First-principles data

* ZnCa4Sr3 (110) (space group P4/mmm), 13.7 Å thin film: DFT-LDA workfunction 1.47 eV
* Pt2NiAgAl6 (space group P3m1), (11-20) surface, 4.2 Å film: r2SCAN meta-GGA workfunction 4.66 eV
* Zn4CoHf5 (110) (space group P4/mmm), 4.6 Å thin film: DFT (PBEsol) workfunction 4.16 eV
* Zr3C2N (10-10) (space group P-3m1), 11.4 Å thin film: SCAN+rVV10 workfunction 4.19 eV